First-principles data

[PBEsol] MnGa2S4 (I-4), spins alternating (101) planes: D_calc = 3.620 g/cc, mean NN distance = 2.314 Å; vs experiment: MnGa2S4 (α, C2/c): density 3.6 g/cm³ (X-ray density)
[PBEsol] LiNO3 (R-3c): D_calc = 2.424 g/cc, mean NN distance = 1.435 Å, lattice parameter along the a axis = 4.688 Å, lattice parameter c = 14.89 Å, avg. NN distance at the Li site (6 neighbors) = 2.132 Å; vs experiment: density 2.37 g/cm³, a = 4.68, c = 15.23 Å (G0_1 type)
[r2SCAN] YAgSi (P-62m): D_calc = 6.226 g/cc, mean NN distance = 2.778 Å, lattice parameter along the a axis = 7.038 Å, lattice parameter c = 4.194 Å, avg. NN distance at the Si site (9 neighbors) = 2.855 Å
[PBEsol] Pb2ZnS2Se (I-4m2, No. 119): D_calc = 5.947 g/cc, mean NN distance = 2.605 Å, lattice parameter along the a axis = 4.126 Å, lattice parameter c = 20.43 Å, avg. NN distance at the Pb site (4 neighbors) = 2.850 Å
[PBE] ordered Rb0.75Cs0.25Cl0.75I0.25 (Pm-3m, No. 221), uniaxially strained by -1% along [110]: D_calc = 2.974 g/cc, mean NN distance = 3.513 Å, shortest Cl nearest-neighbour distance = 3.513 Å, maximum distance from Cl to its first-shell neighbors = 3.522 Å, mean transverse normal strain = 0.317 %
[PBEsol] TiTaO4 (Cmmm): D_calc = 7.299 g/cc, mean NN distance = 1.996 Å, lattice parameter along the a axis = 6.619 Å, lattice constant b = 6.749 Å, lattice parameter c = 2.982 Å, avg. NN distance at the Ta site (6 neighbors) = 2.013 Å
[PBEsol] Pt2Ag2AlAs (P4mm): D_calc = 11.63 g/cc, mean NN distance = 2.550 Å, lattice parameter along the a axis = 3.982 Å, lattice parameter c = 6.373 Å, avg. NN distance at the Pt site (4 neighbors) = 2.556 Å
[rev-vdW-DF2] VGe2Sb (R3m, No. 160): D_calc = 6.630 g/cc, mean NN distance = 2.595 Å, lattice parameter along the a axis = 3.675 Å, lattice parameter c = 20.43 Å, avg. NN distance at the Sb site (3 neighbors) = 2.714 Å
[PBEsol] LuRh2InBi (I4mm, No. 107): D_calc = 10.38 g/cc, mean NN distance = 2.690 Å, lattice parameter along the a axis = 4.315 Å, lattice parameter c = 12.10 Å, avg. NN distance at the Lu site (16 neighbors) = 3.505 Å
[rev-vdW-DF2] MgGeO2 (Cmc21, No. 36): D_calc = 4.445 g/cc, mean NN distance = 1.943 Å, lattice parameter along the a axis = 4.292 Å, lattice constant b = 4.511 Å, lattice parameter c = 9.951 Å, avg. NN distance at the Mg site (4 neighbors) = 2.119 Å
[PBEsol] AuSi2Sb2 (C2/c): D_calc = 7.361 g/cc, mean NN distance = 2.543 Å, lattice parameter along the a axis = 11.21 Å, lattice constant b = 5.883 Å, lattice parameter c = 7.445 Å, lattice angle β of the conventional cell = 114.1 degrees
[PBEsol] AgIn4 (C2/m, No. 12): D_calc = 8.068 g/cc, mean NN distance = 3.057 Å, lattice parameter along the a axis = 5.586 Å, lattice constant b = 3.262 Å, lattice parameter c = 12.84 Å, lattice angle β of the conventional cell = 93.92 degrees
[r2SCAN] V2Ta3C5 (C2/m, No. 12): D_calc = 11.25 g/cc, mean NN distance = 2.135 Å, lattice parameter along the a axis = 9.736 Å, lattice constant b = 4.372 Å, lattice parameter c = 6.886 Å, lattice angle β of the conventional cell = 134.8 degrees
[PBEsol] Zn2InAl3 (Fmm2): D_calc = 5.175 g/cc, mean NN distance = 2.673 Å, lattice parameter along the a axis = 5.216 Å, lattice constant b = 9.108 Å, lattice parameter c = 8.822 Å, avg. NN distance at the Zn site (10 neighbors) = 2.710 Å
[r2SCAN] Al5B2N7 (R3m, No. 160): D_calc = 3.291 g/cc, mean NN distance = 1.744 Å, lattice parameter along the a axis = 2.964 Å, lattice parameter c = 50.63 Å, avg. NN distance at the Al site (4 neighbors) = 1.850 Å
[PBEsol] VNbS4 (I-4m2, No. 119): D_calc = 4.336 g/cc, mean NN distance = 2.369 Å, lattice parameter along the a axis = 4.734 Å, lattice parameter c = 9.298 Å, min. NN distance for V = 2.370 Å